Computed values

3C-SiC (F-43m) with Ga on 3.7% of the C sites (1.8×10²¹ cm⁻³) (periodic array of neutral dopants, at the undoped r2SCAN lattice, no spin-orbit coupling) was studied in LAK on r2SCAN geometries (remark: not checked against measurements; the valence band edge is ill-defined), where its calculated mean energy of the minority-spin Ga p level in the gap (above the valence band edge) equals 1.20 eV, its calculated bottom of the minority-spin Ga p level in the gap (above the valence band edge) equals 0.31 eV, its calculated top of the minority-spin Ga p level in the gap (above the valence band edge) equals 1.81 eV, its filling of the minority-spin Ga p level in the gap equals 68 % and its share on Ga of the minority-spin Ga p level in the gap equals 31 %.